First-principles data

[a mean-field microkinetic model on rev-vdW-DF2 (worse than guessing on published processes)] thermal ALD of Ru on Ru(10-15) from Ru(acac)2(CO)2, then O2, then H2, doses: 10 Pa for 2 s then 100 Pa for 10 s then 100 Pa for 10 s, with 5 s purges, acac: acetylacetonate (remark: this model missed its lab check; every site acts as a step edge in the model; the precursor already loosens a ligand as it lands; the model has no sink for the precursor's carbon, so any that stays limits growth; the precursor may go on decomposing, so the real window may end far lower; the film may be impure): lower limit of the ALD temperature window (scanned from 50 to 400 °C) = 125 °C
[a mean-field microkinetic model on optB88-vdW//rev-vdW-DF2 (worse than guessing on published processes)] thermal ALD of Rh on Rh(111) from Rh(cod)Cp, then CH3CH2I, then H2, doses: 10 Pa for 2 s then 100 Pa for 10 s then 100 Pa for 10 s, with 5 s purges, cod: 1,5-cyclooctadiene (remark: this model missed its lab check; the model has no sink for the precursor's carbon, so any that stays limits growth): lower limit of the ALD temperature window (scanned from 50 to 400 °C) = 325 °C